Relaxed structures from a DFT study of these cases:
- an O vacancy with added NH near the interface of amorphous SiO2 on amorphous InGaZnO4
- an O vacancy near the interface of amorphous SiO2 on amorphous InGaZnO4

They can include metastable forms and reference structures, such as a clean host or a free molecule. Learned potentials proposed many of the starting structures, and made any amorphous part.

A periodic cell (Ga20HIn20NO149Si35Zn20, charge +4), relaxed in r2SCAN:
246
Lattice="11 0 0 0 11 0 0 0 26.3236" pbc="T T T"
O 6.853 4.599 0.022
Si 9.361 10.135 0.102
O 7.692 10.122 0.194
O 4.585 10.377 0.344
O 6.727 1.962 0.375
Zn 8.769 2.156 0.39
Zn 0.553 5.834 0.449
O 9.913 0.612 0.541
O 1.644 7.492 0.531
O 4.622 3.768 0.644
Ga 6.249 0.224 0.693
O 1.935 2.488 0.653
O 1.834 10.386 0.692
In 5.454 5.873 0.99
O 9.67 6.026 1.069
O 6.821 7.487 1.143
O 10.046 9.082 1.137
In 0.806 0.968 1.595
Ga 0.939 8.797 1.836
O 9.135 3.31 1.914
Zn 2.925 3.733 1.873
In 8.774 7.601 1.987
O 1.141 4.864 2.145
Zn 4.473 9.751 2.444
O 6.138 0.073 2.489
Ga 10.67 3.858 2.734
O 4.377 5.693 2.725
O 2.597 8.727 2.796
O 10.911 7.619 3.119
O 0.553 10.431 3.098
O 3.49 0.254 3.231
O 0.433 2.242 3.23
Zn 7.979 2.555 3.171
O 6.237 3.1 3.496
O 3.493 3.121 3.592
Zn 3.627 7.284 3.617
O 8.211 8.694 3.729
Zn 0.898 6.071 3.778
Zn 7.403 10.459 3.845
In 5.027 1.454 3.909
Ga 5.43 4.696 3.875
O 6.987 5.859 3.946
O 5.06 8.6 3.993
Ga 2.2 10.235 4.017
O 8.572 1.041 4.205
O 10.287 4.773 4.377
Zn 6.64 7.661 4.591
In 10.648 0.872 4.67
In 10.04 8.433 4.85
O 2.432 6.413 4.922
Ga 2.598 2.466 5.045
O 6.166 0.184 5.237
O 1.75 0.849 5.292
In 8.435 5.343 5.312
O 4.812 4.934 5.607
O 2.599 9.291 5.583
Zn 4.959 9.589 5.732
O 10.791 10.074 5.797
O 4.272 2.147 5.911
O 1.78 3.795 6.091
O 7.419 3.638 6.164
Zn 10.836 3.846 6.163
Ga 3.068 5.148 6.238
O 0.261 7.25 6.203
O 8.639 7.369 6.163
In 7.808 1.414 6.287
O 10.044 2.08 6.319
Ga 2.009 7.76 6.423
O 6.063 8.039 6.587
Ga 5.524 3.702 6.827
O 8.172 10.476 7.053
In 1.863 10.666 7.114
O 9.529 5.059 7.21
O 3.166 6.621 7.412
Ga 7.59 8.737 7.422
O 4.245 10.266 7.418
Ga 4.464 1.09 7.534
O 6.057 2.02 7.645
Ga 10.12 6.904 7.621
Zn 9.987 10.106 7.562
Zn 5.233 6.76 7.846
O 3.761 4.045 7.897
O 2.708 1.334 8.098
Ga 8.056 4.15 8.074
O 6.306 5.047 8.094
O 1.736 8.783 8.223
Zn 10.3 1.828 8.331
O 0.274 0.163 8.475
O 8.395 2.313 8.455
Ga 2.304 3.033 8.529
O 9.302 8.412 8.465
O 0.511 3.359 8.789
O 0.365 6.303 8.943
O 6.842 9.126 9.145
Ga 6.761 1.652 9.401
In 2.352 7.082 9.426
In 4.794 9.645 9.406
O 5.045 0.748 9.573
O 4.529 7.583 9.611
Zn 4.674 4.213 9.671
Ga 10.727 4.767 9.7
O 8.868 4.708 9.784
Zn 1.081 9.763 9.911
H 7.021 7.644 10.026
O 6.359 3.361 10.195
In 8.578 9.676 10.244
O 3.108 2.991 10.286
O 7.692 0.535 10.58
O 3.433 5.564 10.646
N 7.557 7.072 10.71
O 2.984 10.16 10.673
O 10.474 10.233 10.897
Ga 7.463 4.625 10.962
In 3.505 1.131 11.069
O 1.531 8.021 11.222
O 6.542 6.238 11.337
O 0.441 4.884 11.433
Ga 4.663 6.69 11.501
O 9.723 2.263 11.554
Zn 2.3 4.161 11.57
O 7.977 8.058 11.647
Ga 10.707 0.749 11.915
O 1.423 1.449 12.041
O 5.64 1.695 12.184
In 7.766 1.892 12.163
O 4.673 8.366 12.306
Zn 10.299 3.776 12.635
In 0.551 6.74 12.563
O 7.649 3.983 12.66
In 2.732 9.243 12.679
O 4.677 5.408 13.118
O 3.65 0.483 13.243
Zn 8.63 7.415 13.41
O 9.636 10.783 13.389
O 2.519 3.957 13.494
O 2.377 6.656 13.474
Si 5.178 0.99 13.569
O 9.977 5.569 13.626
O 10.367 8.207 13.558
O 6.181 10.626 13.737
O 1.185 10.127 13.759
Ga 5.545 8.843 13.86
In 1.905 1.867 14.032
Si 3.238 5.375 13.961
O 10.823 2.587 14.119
In 6.043 3.947 14.083
Si 10.673 9.712 14.109
O 8.19 1.883 14.299
O 6.961 7.804 14.422
Zn 7.929 10.97 14.506
O 5.299 2.133 14.688
O 3.982 9.025 14.799
Si 9.529 2.434 15.088
Si 9.798 5.378 15.275
O 6.474 5.313 15.46
O 3.573 5.481 15.524
O 9.146 3.931 15.591
O 8.77 6.585 15.664
Si 7.132 6.715 15.711
O 10.231 9.806 15.687
O 2.269 1.988 15.962
O 0.197 5.54 16.039
O 9.888 1.385 16.261
Si 4.028 9.61 16.333
O 5.402 10.499 16.39
O 7.937 10.715 16.537
O 2.731 10.486 16.655
Si 9.594 10.865 16.741
O 4.556 3.634 17.02
O 6.611 7.441 17.032
Si 3.707 4.998 17.067
Si 2.513 1.014 17.206
Si 6.525 0.091 17.386
O 4.212 8.436 17.398
O 6.368 1.688 17.518
O 2.197 4.848 17.64
Si 0.68 5.412 17.598
Si 5.026 2.475 18.034
O 4.574 5.992 18.012
Si 5.307 7.422 18.017
O 3.824 1.396 18.093
O 1.253 1.046 18.195
O 0.617 6.906 18.227
O 10.044 10.634 18.242
O 10.659 4.436 18.389
O 6.553 10.398 18.827
Si 10.967 0.708 19.081
O 10.041 2.013 19.278
O 5.871 7.946 19.447
O 5.367 3.125 19.467
O 2.604 7.959 19.639
Si 10.372 3.531 19.711
Si 1.109 7.333 19.706
Si 5.902 9.491 20.009
O 4.345 9.835 20.288
O 3.155 4.195 20.43
O 0.154 8.441 20.399
O 0.403 0.068 20.474
O 0.704 3.46 20.625
O 9.123 4.108 20.582
O 1.157 6.003 20.613
Si 4.714 3.909 20.71
Si 3.324 8.727 20.876
O 5.404 5.361 20.954
Si 1.745 4.586 21.098
Si 0.637 9.712 21.302
O 6.675 9.734 21.391
O 2.188 9.502 21.714
O 4.051 7.602 21.794
O 4.877 3.019 22.047
Si 8.795 4.016 22.163
Si 5.057 6.394 22.151
O 7.482 3.13 22.475
O 6.448 7.051 22.611
O 1.911 4.7 22.702
O 10.837 9.85 22.675
O 8.576 5.486 22.837
O 6.07 0.898 22.892
O 10.136 3.463 22.889
O 8.891 8.13 22.862
Si 6.749 10.436 22.867
Si 6.078 2.498 22.988
O 8.339 10.693 23.117
Si 7.921 6.904 23.215
O 4.391 5.518 23.369
Si 9.45 9.562 23.387
Si 2.928 5.04 23.898
O 6.091 9.547 24.038
Si 10.541 3.465 24.45
O 5.75 2.965 24.519
O 0.685 2.339 24.696
O 2.953 3.679 24.805
O 2.404 6.323 24.767
O 7.753 6.901 24.849
O 9.757 9.58 24.977
O 2.938 0.913 25.142
O 10.884 4.92 25.133
O 2.906 9.086 25.086
O 9.089 3.188 25.184
Si 2.174 2.363 25.356
In 6.361 8.383 25.634
In 8.743 5.253 25.75
Si 2.841 7.573 25.708
Si 3.062 10.48 25.929
Si 5.902 3.281 26.087
O 4.411 7.31 26.174

A periodic cell (Ga20HIn20NO149Si35Zn20, charge +4), relaxed in r2SCAN:
246
Lattice="11 0 0 0 11 0 0 0 26.3236" pbc="T T T"
O 6.899 4.568 0.001
Si 9.411 10.107 0.086
O 7.743 10.101 0.176
O 4.693 10.305 0.281
O 6.786 1.927 0.398
Zn 8.825 2.127 0.387
Zn 0.566 5.81 0.429
O 9.976 0.584 0.518
O 1.691 7.451 0.499
Ga 6.308 0.187 0.713
O 2.01 2.422 0.652
O 4.68 3.714 0.66
O 1.947 10.323 0.691
In 5.491 5.838 0.981
O 9.665 6.02 0.974
O 6.755 7.522 1.128
O 10.101 9.066 1.125
In 0.871 0.883 1.548
In 8.741 7.597 1.836
Ga 1.063 8.731 1.82
O 9.199 3.276 1.911
Zn 3 3.681 1.881
O 1.206 4.797 2.08
O 6.199 10.977 2.508
Zn 4.625 9.634 2.559
Ga 10.777 3.759 2.682
O 4.349 5.607 2.674
O 2.76 8.669 2.788
O 0.07 7.533 3.009
Zn 8.021 2.508 3.135
O 0.669 10.347 3.083
O 0.518 2.145 3.179
O 3.635 0.161 3.324
O 6.266 3.001 3.457
O 3.556 3.056 3.623
O 8.257 8.647 3.588
Zn 1.02 5.999 3.713
Zn 3.754 7.212 3.66
Ga 5.41 4.59 3.812
O 6.962 5.743 3.826
Zn 7.531 10.403 3.818
In 5.145 1.355 3.999
Ga 2.293 10.162 4.013
O 5.204 8.469 4.148
O 8.632 1.02 4.183
O 10.432 4.652 4.324
In 10.716 0.824 4.628
Zn 6.856 7.542 4.702
In 10.086 8.32 4.661
O 2.498 6.362 4.909
Ga 2.693 2.409 5.098
In 8.496 5.117 5.066
O 6.356 0.064 5.316
O 1.79 0.807 5.33
O 4.849 4.856 5.559
O 2.617 9.269 5.603
O 10.459 10.04 5.662
O 8.69 7.089 5.769
Zn 5.072 9.504 5.827
O 4.366 2.064 5.961
O 7.492 3.521 6.067
Zn 10.944 3.79 6.123
O 0.301 7.242 6.081
O 1.895 3.738 6.179
Ga 3.149 5.149 6.25
In 7.931 1.341 6.306
O 10.116 2.033 6.289
Ga 2.029 7.729 6.412
Ga 5.594 3.672 6.791
O 6.183 8.028 6.794
O 9.602 4.957 7.128
In 2.04 10.682 7.166
O 3.151 6.599 7.423
Ga 10.061 6.813 7.361
Zn 10.088 9.963 7.51
O 4.313 10.265 7.47
Ga 4.581 1.09 7.655
O 6.194 2.021 7.654
Ga 7.486 8.877 7.728
O 8.172 10.657 7.684
O 3.934 4.064 7.949
Ga 8.098 4.136 7.943
O 6.423 5.006 7.966
Zn 5.286 6.743 8.088
O 2.805 1.38 8.194
O 9.225 8.284 8.205
O 1.649 8.814 8.158
Zn 10.426 1.824 8.281
O 0.333 0.135 8.379
O 8.569 2.426 8.509
Ga 2.442 3.115 8.56
O 0.619 3.363 8.831
O 0.267 6.361 8.831
Ga 6.932 1.695 9.379
In 2.205 7.191 9.403
O 6.863 9.031 9.504
O 5.135 0.785 9.578
Ga 10.818 4.802 9.631
H 8.807 6.02 9.617
O 4.328 7.705 9.574
In 4.808 9.689 9.564
Zn 4.915 4.238 9.729
O 8.84 5.043 9.721
Zn 1.087 9.914 9.938
In 8.606 9.953 10.134
O 3.247 3.157 10.336
O 6.651 3.316 10.3
O 5.805 5.806 10.594
O 7.651 0.645 10.722
O 2.973 10.296 10.697
O 2.966 5.837 10.802
O 8.595 7.466 10.823
O 10.44 10.476 10.829
In 3.542 1.253 11.067
Ga 7.305 4.94 11.125
O 1.389 8.239 11.218
O 0.328 4.981 11.401
Ga 4.467 6.71 11.453
O 9.592 2.47 11.576
Zn 2.224 4.221 11.59
N 8.182 6.766 11.734
Ga 10.588 0.96 11.938
O 1.343 1.627 12.007
In 7.575 2.19 12.132
O 5.448 1.761 12.204
O 4.614 8.401 12.287
In 0.504 6.843 12.505
Zn 10.316 3.872 12.681
In 2.658 9.338 12.7
O 7.39 4.205 12.805
O 4.506 5.525 13.173
O 3.525 0.51 13.289
O 9.547 10.888 13.338
O 2.34 4.086 13.533
O 10.238 8.309 13.453
Si 5.051 1.029 13.6
O 2.219 6.818 13.596
Zn 8.585 7.369 13.605
O 10.048 5.588 13.693
O 1.078 10.231 13.731
O 6.061 10.671 13.732
Ga 5.425 8.881 13.878
In 1.823 1.923 14.025
Si 3.068 5.502 14.008
Si 10.566 9.797 14.045
O 10.735 2.585 14.116
In 5.795 4.051 14.184
O 8.084 1.973 14.267
Zn 7.832 0.066 14.42
O 6.839 7.865 14.472
O 5.186 2.167 14.719
O 3.858 9.059 14.804
Si 9.425 2.472 15.074
Si 9.766 5.398 15.312
O 9.095 3.966 15.62
O 6.344 5.372 15.563
O 3.452 5.529 15.568
O 8.675 6.608 15.605
O 10.117 9.843 15.625
Si 7.025 6.766 15.751
O 2.23 2.031 15.947
O 0.124 5.596 16.126
O 9.771 1.416 16.244
Si 3.924 9.638 16.341
O 5.298 10.524 16.376
O 7.838 10.734 16.486
O 2.635 10.518 16.682
Si 9.49 10.888 16.699
O 4.499 3.673 17.025
Si 3.631 5.027 17.098
O 6.565 7.497 17.089
Si 2.437 1.063 17.2
Si 6.443 0.106 17.352
O 4.136 8.459 17.398
O 6.292 1.702 17.483
O 2.136 4.835 17.696
Si 0.627 5.422 17.666
Si 4.966 2.497 18.023
O 4.502 6.026 18.034
Si 5.231 7.456 18.039
O 3.745 1.439 18.096
O 1.153 1.125 18.157
O 9.966 10.659 18.196
O 0.6 6.91 18.3
O 10.595 4.442 18.433
O 6.482 10.412 18.794
Si 10.894 0.717 19.052
O 9.962 2.009 19.323
O 5.356 3.122 19.456
O 5.79 7.972 19.471
Si 10.327 3.524 19.746
O 2.605 7.962 19.7
Si 1.117 7.319 19.772
Si 5.868 9.521 20.007
O 4.325 9.876 20.345
O 0.391 0.035 20.403
O 3.136 4.125 20.419
O 0.147 8.409 20.466
O 0.679 3.435 20.625
O 9.11 4.14 20.638
Si 4.703 3.899 20.703
O 1.182 5.976 20.661
O 5.346 5.376 20.917
Si 3.319 8.751 20.93
Si 1.743 4.534 21.105
Si 0.624 9.725 21.3
O 6.703 9.75 21.354
O 2.168 9.528 21.746
O 4.061 7.633 21.848
O 4.904 3.032 22.051
Si 5.056 6.395 22.14
Si 8.813 3.998 22.22
O 7.503 3.109 22.511
O 6.485 7.004 22.553
O 1.938 4.611 22.707
O 10.803 9.914 22.652
Si 6.734 10.42 22.846
O 6.06 0.883 22.865
O 10.17 3.424 22.893
O 8.915 8.106 22.856
Si 6.088 2.479 22.993
O 8.599 5.446 22.972
Si 7.924 6.902 23.233
O 8.312 10.666 23.158
O 4.412 5.5 23.357
Si 9.447 9.551 23.386
Si 2.956 4.999 23.887
O 6.047 9.5 23.971
Si 10.599 3.416 24.449
O 5.774 2.908 24.536
O 0.75 2.296 24.695
O 2.401 6.294 24.715
O 3.007 3.652 24.817
O 7.72 6.932 24.86
O 9.803 9.547 24.963
O 3.008 0.87 25.133
O 10.933 4.876 25.114
O 2.964 9.044 25.053
O 9.143 3.14 25.175
Si 2.242 2.32 25.355
In 8.764 5.229 25.64
In 6.28 8.401 25.615
Si 2.869 7.526 25.662
Si 3.155 10.429 25.905
Si 5.955 3.238 26.098
O 4.427 7.228 26.117

A periodic cell (Ga20HIn20NO149Si35Zn20, charge +3, net moment 1 μB), relaxed in r2SCAN:
246
Lattice="11 0 0 0 11 0 0 0 26.3236" pbc="T T T"
O 6.892 4.556 0.003
Si 9.387 10.133 0.093
O 4.773 10.284 0.085
O 7.694 9.959 0.234
O 6.758 1.898 0.45
O 9.837 0.596 0.454
Zn 8.883 2.169 0.493
Zn 0.458 5.846 0.513
O 1.599 7.492 0.486
O 4.675 3.741 0.619
Ga 6.32 0.142 0.736
O 2.178 2.486 0.735
O 2.13 10.389 0.835
In 5.395 5.801 0.929
O 9.548 6.1 0.922
O 6.527 7.55 1.153
O 10.095 9.092 1.155
In 8.561 7.7 1.619
Ga 1.017 8.782 1.817
Zn 3.014 3.872 1.938
O 9.105 3.325 2.051
O 1.114 4.762 2.119
In 1.959 1.001 2.208
O 6.065 10.801 2.514
Ga 10.758 3.624 2.744
O 4.244 5.439 2.688
Zn 4.649 9.391 2.674
O 2.82 8.48 2.831
O 0.151 7.511 3.026
Zn 7.842 2.476 3.154
O 5.993 2.833 3.219
O 0.775 10.241 3.178
O 0.485 2.037 3.266
O 3.535 10.947 3.398
O 3.17 2.582 3.492
O 8.169 8.597 3.457
O 6.952 5.573 3.686
Ga 5.453 4.49 3.774
Zn 0.931 5.924 3.774
Zn 3.678 7.014 3.807
Zn 7.52 10.362 3.795
O 8.565 0.975 4.108
In 5.075 1.19 4.068
Ga 2.29 9.807 4.168
O 5.151 8.27 4.342
O 10.444 4.562 4.393
Zn 6.849 7.403 4.473
In 9.988 8.27 4.525
In 10.654 0.665 4.584
In 8.436 4.875 5.011
O 2.407 6.191 5.041
Ga 2.581 2.197 5.203
O 6.339 10.939 5.318
O 1.721 0.573 5.445
O 4.766 4.678 5.493
O 8.494 6.925 5.513
O 10.016 9.973 5.613
O 7.303 3.257 5.658
O 2.503 8.983 5.765
O 4.277 1.88 5.965
Zn 5.279 9.352 6.036
O 0.022 7.167 6.075
O 10.108 1.96 6.213
Zn 10.902 3.746 6.208
In 7.944 1.271 6.264
O 1.881 3.527 6.357
Ga 3.13 4.992 6.365
Ga 1.738 7.497 6.546
Ga 5.718 3.633 6.75
O 9.459 4.895 7.123
Ga 9.529 6.762 7.077
O 6.363 8.097 7.138
In 2.16 10.514 7.277
Zn 10.035 9.887 7.528
O 4.324 10.217 7.548
O 6.215 1.976 7.646
O 2.421 6.156 7.633
Ga 4.612 1.045 7.723
O 6.641 4.989 7.772
O 8.14 10.778 7.808
O 4.061 4.005 7.921
Ga 7.553 9.053 8.114
Zn 10.492 1.681 8.159
O 9.217 8.172 8.176
O 1.546 8.626 8.24
O 0.383 -0.001 8.287
O 2.85 1.328 8.371
Ga 8.176 4.133 8.409
Zn 5.815 6.673 8.388
O 8.671 2.352 8.451
Ga 2.446 3.124 8.497
O 0.599 3.262 8.886
Ga 7.079 1.561 9.338
O 4.495 7.704 9.379
In 2.47 7.207 9.465
O 5.227 0.748 9.674
Zn 5.054 4.104 9.777
In 4.919 9.657 9.793
O 9.045 4.976 9.861
O 7.01 9.113 9.892
Zn 0.986 9.781 9.931
O 6.865 3.368 10.05
O 3.322 3.192 10.282
Ga 10.552 3.946 10.257
O 6.019 5.84 10.472
O 2.965 10.188 10.697
O 10.462 10.614 10.747
O 3.261 5.861 10.783
O 7.788 0.807 10.87
In 3.336 1.217 10.888
Ga 7.651 5.239 11.104
O 1.411 8.18 11.116
In 8.551 9.919 11.108
H 7.443 7.714 11.199
O 9.354 7.696 11.208
O 9.847 2.693 11.443
O 0.567 5.012 11.363
Ga 4.726 6.685 11.499
N 8.212 7.104 11.518
Zn 2.456 4.319 11.557
Ga 10.706 1.083 11.823
O 1.423 1.73 11.951
In 7.742 2.493 12.045
O 4.831 8.484 12.052
O 5.627 2.36 12.341
In 0.34 6.947 12.375
O 7.507 4.459 12.731
In 2.777 9.116 12.704
O 3.629 0.787 13.009
O 7.69 9.417 12.98
Zn 0.264 4.064 13.131
O 4.527 5.673 13.175
O 9.888 0.08 13.262
Si 5.07 1.378 13.527
O 2.262 4.367 13.505
O 2.238 7.05 13.472
O 10.415 8.441 13.595
Ga 5.785 9.133 13.583
O 5.988 0.044 13.684
O 10.237 5.658 13.665
Zn 8.542 7.886 13.814
O 1.327 10.307 13.768
In 1.881 1.485 14.042
In 5.815 4.098 14.006
Si 3.063 5.733 13.986
Zn 7.897 0.087 14.127
O 8.213 2.011 14.119
O 10.882 2.511 14.11
Si 10.77 9.948 14.067
O 6.581 7.657 14.439
O 4.07 9.208 14.515
O 4.947 2.38 14.767
Si 9.504 2.526 14.99
Si 9.774 5.505 15.221
O 9.176 4.034 15.463
O 8.618 6.649 15.461
O 6.387 5.179 15.583
O 3.401 5.7 15.557
O 10.261 10.061 15.611
Si 6.938 6.644 15.678
O 2.095 1.979 15.944
O 0.052 5.733 16.148
Si 4.044 9.661 16.102
O 9.757 1.571 16.261
O 5.379 10.557 16.275
O 7.876 10.819 16.388
O 2.734 10.513 16.484
Si 9.493 0.031 16.666
O 4.377 3.736 17.046
Si 3.554 5.107 17.074
O 6.602 7.332 17.083
O 4.201 8.426 17.106
Si 6.484 0.192 17.246
Si 2.459 0.993 17.157
O 6.284 1.787 17.371
O 2.053 4.896 17.653
Si 0.561 5.517 17.67
Si 5.22 7.475 17.932
O 3.775 1.416 18.011
Si 4.946 2.536 17.951
O 4.404 6.093 18.041
O 1.233 0.921 18.196
O 9.907 10.739 18.174
O 0.585 7.001 18.309
O 10.529 4.557 18.465
O 6.499 10.518 18.707
Si 10.895 0.714 19.055
O 10.04 2.071 19.263
O 5.732 8.083 19.344
O 5.36 3.104 19.41
O 2.62 8.114 19.621
Si 10.31 3.584 19.747
Si 1.176 7.386 19.755
Si 5.881 9.614 19.906
O 4.356 9.99 20.317
O 3.128 3.998 20.408
O 0.26 0.042 20.458
O 0.184 8.406 20.518
O 0.652 3.515 20.629
O 1.362 6.027 20.597
Si 4.708 3.868 20.668
O 9.099 4.137 20.692
O 5.255 5.388 20.855
Si 3.346 8.856 20.877
Si 1.78 4.551 21.079
O 6.751 9.788 21.244
Si 0.62 9.743 21.337
O 2.195 9.626 21.708
O 4.069 7.698 21.769
O 4.972 3.045 22.033
Si 5.015 6.422 22.076
Si 8.832 3.988 22.282
O 6.484 6.961 22.447
O 7.549 3.063 22.559
O 1.935 4.632 22.682
O 10.838 9.844 22.723
O 6.078 0.855 22.841
Si 6.761 10.393 22.767
O 8.902 8.061 22.864
Si 6.115 2.449 22.999
O 10.195 3.446 22.962
O 8.557 5.425 23.068
O 8.336 10.63 23.112
Si 7.859 6.904 23.244
O 4.37 5.566 23.325
Si 9.444 9.502 23.408
O 6.071 9.409 23.827
Si 2.923 5.04 23.876
O 5.784 2.862 24.544
Si 10.599 3.437 24.532
O 2.326 6.343 24.664
O 0.757 2.346 24.813
O 2.988 3.705 24.822
O 7.578 6.956 24.86
O 9.73 9.461 24.992
O 2.865 9.085 25.055
O 3.003 0.909 25.153
O 9.135 3.165 25.238
O 10.917 4.915 25.164
Si 2.261 2.364 25.43
In 8.714 5.249 25.579
Si 2.764 7.556 25.642
In 6.114 8.454 25.585
Si 3.173 10.457 25.895
Si 5.969 3.21 26.107
O 4.311 7.226 26.104

A periodic cell (Ga20HIn20NO149Si35Zn20, charge +3, net moment 1 μB), relaxed in r2SCAN:
246
Lattice="11 0 0 0 11 0 0 0 26.3236" pbc="T T T"
O 6.881 4.554 0.047
Si 9.379 10.114 0.111
O 4.751 10.269 0.092
O 7.682 9.941 0.222
O 6.741 1.884 0.439
O 9.817 0.574 0.508
Zn 8.869 2.152 0.498
O 1.574 7.472 0.49
O 4.657 3.731 0.633
Zn 0.426 5.833 0.558
Ga 6.308 0.127 0.724
O 2.156 2.457 0.749
O 2.112 10.365 0.833
In 5.366 5.797 0.942
O 9.512 6.083 0.959
O 6.487 7.555 1.162
O 10.067 9.059 1.172
In 8.515 7.686 1.643
Ga 1.006 8.752 1.827
Zn 3.001 3.846 1.939
O 9.106 3.276 2.082
O 1.102 4.73 2.145
In 1.94 0.962 2.213
O 6.053 10.789 2.503
O 4.224 5.417 2.697
Zn 4.634 9.366 2.656
Ga 10.756 3.582 2.776
O 2.803 8.45 2.834
O 0.162 7.464 3.03
Zn 7.839 2.413 3.172
O 5.997 2.816 3.205
O 0.773 10.218 3.171
O 0.508 2.014 3.329
O 3.521 10.912 3.406
O 3.179 2.55 3.486
O 8.152 8.565 3.498
O 6.931 5.567 3.719
Ga 5.445 4.47 3.771
Zn 0.925 5.881 3.813
Zn 3.666 6.991 3.816
Zn 7.482 10.325 3.796
In 5.053 1.18 4.044
O 8.568 0.909 4.127
Ga 2.275 9.768 4.18
O 5.133 8.254 4.32
O 10.435 4.513 4.422
In 9.986 8.199 4.522
In 10.649 0.618 4.609
Zn 6.829 7.386 4.58
In 8.416 4.818 5.006
O 2.41 6.168 5.07
Ga 2.559 2.166 5.185
O 6.301 10.93 5.308
O 1.728 0.533 5.458
O 4.75 4.658 5.487
O 8.52 6.869 5.513
O 7.264 3.205 5.646
O 10.207 9.867 5.623
O 2.508 8.932 5.777
O 4.269 1.887 5.955
Zn 5.208 9.344 5.998
O 0.031 7.077 6.08
In 7.909 1.246 6.268
O 10.072 1.894 6.255
Zn 10.865 3.68 6.251
O 1.857 3.482 6.353
Ga 3.114 4.953 6.368
Ga 1.727 7.455 6.587
Ga 5.689 3.588 6.733
O 6.414 8.058 6.96
O 9.39 4.803 7.118
Ga 9.544 6.654 7.063
In 2.138 10.461 7.283
Zn 10.1 9.807 7.521
O 4.316 10.224 7.525
Ga 4.575 1.044 7.694
O 6.198 1.927 7.666
O 2.337 6.055 7.675
O 8.267 10.69 7.66
O 6.596 4.957 7.766
O 4.031 3.952 7.893
Ga 7.554 9.04 7.962
Zn 10.398 1.606 8.207
O 9.208 8.063 8.19
Zn 5.865 6.705 8.329
O 1.534 8.564 8.255
O 0.387 10.962 8.338
O 2.819 1.288 8.364
Ga 2.389 3.086 8.443
O 8.6 2.312 8.547
Ga 8.087 4.092 8.491
O 0.55 3.232 8.836
O 4.46 7.776 9.085
Ga 6.95 1.579 9.438
In 2.574 7.114 9.469
O 5.158 0.751 9.717
Zn 4.955 4.179 9.73
O 6.953 9.2 9.7
O 9.124 5.018 9.783
In 4.878 9.646 9.751
H 9.592 7.794 9.861
O 6.734 3.409 10.027
Zn 0.949 9.707 9.95
O 3.208 3.162 10.236
Ga 10.625 3.978 10.241
O 6.411 6.3 10.359
O 3.75 5.714 10.635
O 2.937 10.127 10.719
O 10.357 10.53 10.72
In 3.202 1.183 10.814
Ga 8.175 6.231 10.801
O 9.374 7.692 10.824
O 7.746 0.884 10.984
In 8.411 9.87 11.018
O 1.478 8.047 11.053
O 0.676 5.041 11.335
O 9.837 2.747 11.385
Zn 2.603 4.416 11.521
Ga 5.052 6.659 11.581
Ga 10.579 1.057 11.734
O 1.329 1.573 11.888
In 7.751 2.829 11.907
O 4.873 8.469 12.041
In 0.316 6.965 12.357
O 5.749 2.67 12.556
N 7.992 5.993 12.653
In 2.816 9.051 12.68
O 3.674 1.006 12.918
O 7.639 9.341 12.88
O 7.567 4.765 12.992
Zn 0.463 4.104 13.193
O 4.672 5.742 13.243
O 9.872 0.095 13.252
O 2.422 4.409 13.45
O 2.295 7.054 13.43
Si 5.114 1.492 13.532
O 10.298 8.422 13.471
O 6.007 0.124 13.565
Ga 5.813 9.191 13.598
O 10.408 5.645 13.734
Zn 8.411 7.71 13.671
O 1.288 10.203 13.716
Zn 7.923 0.22 13.78
In 1.829 1.356 13.969
O 8.252 2.158 13.966
Si 3.166 5.787 13.978
Si 10.708 9.891 14.015
O 10.931 2.537 14.053
In 5.803 4.101 14.328
O 4.079 9.297 14.48
O 6.591 7.859 14.68
O 4.977 2.313 14.898
Si 9.537 2.557 14.909
Si 9.839 5.532 15.267
O 9.237 4.05 15.46
O 8.69 6.676 15.523
O 3.438 5.729 15.56
O 10.22 10.002 15.558
O 6.42 5.329 15.733
O 2.133 1.938 15.838
Si 7.032 6.779 15.822
O 9.744 1.532 16.129
Si 4.08 9.702 16.091
O 0.114 5.739 16.198
O 5.379 10.643 16.245
O 2.747 10.5 16.514
O 7.865 10.814 16.456
Si 9.476 0.009 16.606
O 4.441 3.799 17.029
Si 2.478 1.017 17.107
Si 3.597 5.161 17.095
O 4.304 8.447 17.058
Si 6.485 0.225 17.258
O 6.728 7.382 17.274
O 6.316 1.829 17.398
O 2.108 4.921 17.682
Si 0.606 5.523 17.718
Si 4.967 2.576 17.945
O 3.781 1.475 17.963
Si 5.27 7.526 17.985
O 1.249 1.019 18.142
O 4.436 6.149 18.059
O 9.973 10.751 18.099
O 0.609 7.006 18.353
O 10.575 4.55 18.494
O 6.401 10.561 18.727
Si 10.926 0.728 19
O 10.044 2.063 19.254
O 5.349 3.144 19.412
O 5.664 8.139 19.427
O 2.611 8.131 19.686
Si 10.319 3.568 19.762
Si 1.172 7.389 19.809
Si 5.828 9.678 19.958
O 0.324 0.027 20.381
O 3.115 4.004 20.414
O 4.312 10.037 20.416
O 1.349 6.02 20.638
O 0.16 8.396 20.563
O 0.649 3.492 20.661
Si 4.695 3.892 20.677
O 9.1 4.124 20.696
O 5.225 5.416 20.875
Si 3.321 8.874 20.952
Si 1.77 4.538 21.104
Si 0.594 9.762 21.336
O 6.734 9.853 21.273
O 4.044 7.713 21.839
O 2.148 9.618 21.78
O 4.965 3.064 22.036
Si 4.998 6.435 22.111
Si 8.824 3.995 22.286
O 6.47 6.973 22.472
O 7.539 3.071 22.565
O 1.936 4.603 22.704
O 10.753 9.943 22.678
Si 6.711 10.416 22.811
O 6.036 0.88 22.895
O 8.884 8.086 22.888
Si 6.101 2.475 23.015
O 10.182 3.455 22.98
O 8.553 5.438 23.06
O 8.272 10.643 23.208
Si 7.854 6.912 23.255
O 4.365 5.558 23.355
Si 9.414 9.533 23.43
O 5.995 9.413 23.837
Si 2.918 5.023 23.898
O 5.775 2.911 24.553
Si 10.58 3.437 24.55
O 2.304 6.326 24.67
O 0.734 2.342 24.83
O 2.974 3.69 24.847
O 7.571 6.954 24.873
O 9.765 9.479 25.002
O 2.843 9.067 25.055
O 2.98 0.894 25.156
O 10.892 4.912 25.194
O 9.113 3.159 25.252
Si 2.241 2.348 25.443
In 8.695 5.245 25.602
Si 2.738 7.539 25.645
In 6.085 8.44 25.583
Si 3.154 10.44 25.893
Si 5.956 3.211 26.124
O 4.285 7.212 26.109
